formula & space group & system & functional & CBM depth below vacuum [eV] & experiment \\
\hline
GeSSeSn & R3m & (11$\bar{2}$0) facet, 6.0 Å film & LDA & 4.18 & - \\
BiBr$_{6}$Sb & R3 & 2D form, 3 layers & PBE+D3(BJ) & 4.24 & - \\
AlGaPSb & - & thin (11$\bar{2}$0)-oriented layer, about 8 Å thick (on the ordered crystal's own axes) & PBE+D3(BJ) & 3.87 & - \\
1T-hafnium disulfide & - & 2D form, 2 layers & HSE06@PBE & 4.81 & - \\
double perovskite La$_{2}$MgO$_{6}$Ti & - & (010) facet, 8.5 Å film & PBE & 2.72 & - \\
HfSSe & C2/m & sheet, 3 layers & PBE & 5.26 & - \\
MgZnO2 & P-6m2 & (11-20) surface, 8.8 Å film & PBE & 3.63 & - \\
Ga$_{3}$Al$_{2}$P$_{5}$ (gallium aluminum phosphide) & R3m & (11$\bar{2}$0) facet, 5.8 Å film & r2SCAN+D3(BJ) & 5.01 & - \\
alpha-tin monoxide & - & 2D form, 4 layers & rev-vdW-DF2 & 3.95 & SnO (P4/nmm): electron affinity 3.8 eV (printed film about 4 nm thick, UPS) \\
3C-SiC & F-43m & (110) surface, 6.1 Å film, hydrogen-capped & PBE0@PBE & 2.06 & - \\
KNaH$_{2}$ (potassium sodium hydride) & P4/mmm & (110) facet, 10.3 Å film & HSE06 & 0.64 & - \\
Al$_{3}$As$_{2}$Sb & P3m1 & (11$\bar{2}$0) facet, 6.2 Å film & PBEsol & 5.10 & - \\
LaLuS$_{3}$ (lanthanum lutetium sulfide) & P2$_{1}$/m & (100) facet, 20.6 Å film & PBEsol & 3.69 & - \\
Pb$_{5}$S$_{3}$Se$_{2}$ & R$\bar{3}$m & (11$\bar{2}$0) facet, 8.5 Å film & r2SCAN & 3.24 & - \\
wurtzite CdTe & P63mc & (10-10) surface, 15.9 Å film & HSE06@PBE & 3.80 & CdTe (F-43m): electron affinity 4.28 eV (p-type) \\
zirconium germanate (ZrGeO$_{4}$) & I4$_{1}$/a & (001) facet, 7.9 Å film & r2SCAN & 3.33 & - \\